PBEsol + dilute-defect thermodynamics predicts that NbSi2 in P6222 (0.2 at.% excess Nb) (remark: the same calculation in r2SCAN missed its lab check on diffusion in compounds) has an effective activation energy at 300 °C of diffusion by the Si vacancy, formation plus migration (in the basal plane) of 1.91 eV and an effective activation energy at 300 °C of diffusion by the Si interstitial, formation plus migration (in the basal plane) of 4.98 eV. r2SCAN + dilute-defect thermodynamics predicts that LuSi (lutetium monosilicide) in #63 (Lu excess of 0.2 at.%) (remark: this method missed its lab check on diffusion in compounds; a lower path may exist) has an effective activation energy at 300 °C of diffusion by the Si vacancy, formation plus migration (along a) of 4.58 eV, an effective activation energy at 300 °C of diffusion by the Si antisite-vacancy pair, formation plus migration (along a) of 11.61 eV and an effective activation energy at 300 °C of diffusion by the divacancy, formation plus migration (along a) of 5.38 eV. r2SCAN + dilute-defect thermodynamics gives RhSi (rhodium monosilicide) in #62 (Si excess of 0.2 at.%) (remark: this method missed its lab check on diffusion in compounds) an effective activation energy at 300 °C of diffusion by the Si vacancy, formation plus migration (along c) of 5.32 eV and an effective activation energy at 300 °C of diffusion by the Si interstitial, formation plus migration (along c) of 1.92 eV. RPBE + dilute-defect thermodynamics gives TiSi<sub>2</sub> (titanium disilicide) in #63 (Si excess of 0.2 at.%) (remark: the same calculation in r2SCAN missed its lab check on diffusion in compounds) an effective activation energy at 300 °C of diffusion by the Si vacancy, formation plus migration (along a) of 2.01 eV and an effective activation energy at 300 °C of diffusion by the Si interstitial, formation plus migration (along a) of 4.36 eV.